First-principles data

* Lu3AlO6 (No. 148): GW (G₀W₀@r²SCAN) calculated direct band gap 7.07 eV, calculated band gap with SOC 6.76 eV, calculated smallest same-k valence-to-conduction gap with SOC 6.88 eV
* Sr2Pt6SiB (No. 166): r2SCAN meta-GGA electric field gradient (EFG) V_zz at boron nuclei 0.09 ×10²¹ V/m², absolute value of the nuclear quadrupole coupling constant of boron 0.088 MHz, highest nuclear quadrupole resonance frequency of boron 0.044 MHz
* Y5IrSe4 (No. 139), Mössbauer hyperfine parameters of 193Ir: r2SCAN meta-GGA electric quadrupole splitting at the iridium nucleus 4.91 mm/s, electric field gradient (EFG) V_zz at iridium nuclei 31.8 ×10²¹ V/m², electric field gradient asymmetry η at the iridium nucleus 0.00
* Ag3Co(CN)6 (P-31m), electrons: HSE06 + spin-orbit coupling Seebeck coefficient at room temperature and a carrier concentration of 1e+18 cm⁻³ -576 uV/K, Seebeck coefficient at room temperature and a carrier concentration of 1e+19 cm⁻³ -380 uV/K, Seebeck coefficient at room temperature and a carrier concentration of 1e+20 cm⁻³ -204 uV/K, Seebeck coefficient at room temperature and a carrier concentration of 1e+21 cm⁻³ -116 uV/K
* LuOsB4 (No. 55), Mössbauer hyperfine parameters of 189Os: r2SCAN meta-GGA electric quadrupole interaction parameter eQV_zz for osmium 4.53 mm/s, electric field gradient (EFG) V_zz at osmium nuclei 6.36 ×10²¹ V/m², electric field gradient asymmetry η at the osmium nucleus 0.63
* α-eucryptite (LiAlSiO4) (No. 146): r2SCAN meta-GGA (remark: signs depend on the cell's orientation) r33 Pockels coefficient 0.03 pm/V, r22 Pockels coefficient -0.03 pm/V, r11 Pockels coefficient -0.01 pm/V, r51 Pockels coefficient -0.01 pm/V, r41 Pockels coefficient 0.00 pm/V, r13 Pockels coefficient 0.00 pm/V
* PrCo2Ge2 (No. 139): r2SCAN meta-GGA energy of the lowest plasmon mode 16.14 eV
* xenotime YPO4 (I41/amd), Zr on Y's site: HSE06 hybrid DFT transition level ε(0/−1) measured down from the CBM 0.61 eV
* Er2Au (No. 62), Mössbauer hyperfine parameters of 197Au: r2SCAN meta-GGA electric quadrupole splitting at the gold nucleus -2.16 mm/s, electric field gradient (EFG) V_zz at gold nuclei -18.0 ×10²¹ V/m², electric field gradient asymmetry η at the gold nucleus 0.91
* Sc3Te (No. 63): r2SCAN meta-GGA paramagnetic Curie temperature θ_p 84 K
* ZrIrPdZn (No. 119), Mössbauer hyperfine parameters of 193Ir: r2SCAN meta-GGA electric quadrupole splitting at the iridium nucleus 0.45 mm/s, electric field gradient (EFG) V_zz at iridium nuclei 2.89 ×10²¹ V/m², electric field gradient asymmetry η at the iridium nucleus 0.00
* roquesite (CuInS2): GW (G₀W₀@r²SCAN) calculated band gap E_g 1.0 eV; vs measured: band gap 1.5 eV (chalcopyrite)